Simulation summary

crystal	space group	case	method	result	measured
PtAgCuAl	Pmmm, #47	at p = 9 GPa	PBEsol	unit-cell parameter a 3.534 angstrom; b-axis length 3.813 angstrom; c 4.015 angstrom; mass density 12.08 g/cm3; average nearest-neighbor distance 2.600 angstrom	-
W4Mo2Ir3Ag3	Pm	-1% biaxial strain in the (001) plane	r2SCAN	unit-cell parameter a 4.894 angstrom; b-axis length 4.463 angstrom; c 8.390 angstrom; mass density 16.56 g/cm3; average nearest-neighbor distance 2.715 angstrom; d$_{min}$(Ag–first shell) 2.729 angstrom	-
ordered Zr$_{0.6}$Ti$_{0.4}$N	C2/m, #12	under biaxial strain of -1.5% in the (100) plane	PBE	unit-cell parameter a 9.974 angstrom; b-axis length 4.418 angstrom; c 6.954 angstrom; mass density 6.653 g/cm3; average nearest-neighbor distance 2.171 angstrom; d$_{min}$(Zr–first shell) 2.209 angstrom	-
CdGeS$_{2}$	I4/mcm, #140	+2.25% [001] uniaxial strain	PBE+D3(BJ)	unit-cell parameter a 8.238 angstrom; c 5.966 angstrom; mass density 4.087 g/cm3; average nearest-neighbor distance 2.464 angstrom; d$_{min}$(Cd–first shell) 2.983 angstrom; longest center-to-vertex distance in the Cd coordination polyhedron 2.983 angstrom	-
SiO2	Ima2	-	PBEsol	unit-cell parameter a 9.878 angstrom; b-axis length 8.571 angstrom; c 5.123 angstrom; mass density 1.840 g/cm3; average nearest-neighbor distance 1.615 angstrom; d$_{min}$(O–first shell) 1.609 angstrom	SiO2 (amorphous, fused quartz fiber): density 2.2 g/cm³
ScInGeSiO$_{7}$	P1, #1	-	PBEsol	unit-cell parameter a 4.832 angstrom; b-axis length 5.443 angstrom; c 5.448 angstrom; mass density 4.594 g/cm3; average nearest-neighbor distance 1.759 angstrom	-
CoNi$_{2}$Cu$_{2}$	R3m, #160	-	PBEsol	unit-cell parameter a 2.467 angstrom; c 30.49 angstrom; mass density 9.407 g/cm3; average nearest-neighbor distance 2.447 angstrom; d$_{min}$(Co–first shell) 2.418 angstrom; longest center-to-vertex distance in the Co coordination polyhedron 2.518 angstrom	-
HfTi$_{2}$V$_{2}$N$_{5}$	R$\bar{3}$m, #166	-0.8% [0001] uniaxial strain	r2SCAN	unit-cell parameter a 3.036 angstrom; c 36.02 angstrom; mass density 7.730 g/cm3; average nearest-neighbor distance 2.109 angstrom; d$_{min}$(Hf–first shell) 2.173 angstrom; longest center-to-vertex distance in the Hf coordination polyhedron 2.173 angstrom	-
Rb4K2Fe2O5	C2/m	-	PBE+U	unit-cell parameter a 6.992 angstrom; b-axis length 12.03 angstrom; c 6.970 angstrom; β (conventional cell) 90.20 °	-
SnSi4C5	P3m1	-	PBE	unit-cell parameter a 3.193 angstrom; c 13.14 angstrom; mass density 4.166 g/cm3; average nearest-neighbor distance 1.909 angstrom; d$_{min}$(Sn–first shell) 2.067 angstrom; longest center-to-vertex distance in the Sn coordination polyhedron 2.213 angstrom	-
Mg3AsBi	Cmme	-	PBE	unit-cell parameter a 8.421 angstrom; b-axis length 9.897 angstrom; c 6.556 angstrom; mass density 4.338 g/cm3; average nearest-neighbor distance 2.734 angstrom; d$_{min}$(Bi–first shell) 2.960 angstrom	-
Fe$_{2}$Co$_{3}$PdNi$_{2}$	Pmm2, #25	-	PBE	unit-cell parameter a 3.617 angstrom; b-axis length 3.645 angstrom; c 7.111 angstrom; mass density 9.072 g/cm3; average nearest-neighbor distance 2.501 angstrom	-